wurtzite aluminum nitride, N_i-N_i pair, charge +1, spin 1/2, about C1 symmetry, nucleus: Al with 4 N at 1.85 to 1.88 Å, 2.91 Å from the atom with the most spin by DD-PBE0 on HSE06 geometries (remark: the isotropic part lacks core polarization) -> ²⁷Al Fermi contact coupling A_iso 17.2 MHz, ²⁷Al anisotropic hyperfine constant b (A∥ = a + 2b) 2.17 MHz
alpha-alumina, point defect Co_Al, charge -1, spin 3/2, about C3 symmetry, nucleus: Al with 6 O at 1.81 to 1.98 Å, 3.57 Å from the atom with the most spin, mean of 3 alike by HSE (remark: the isotropic part lacks core polarization) -> ²⁷Al Fermi contact coupling A_iso 0.54 MHz, ²⁷Al anisotropic hyperfine constant b (A∥ = a + 2b) 0.43 MHz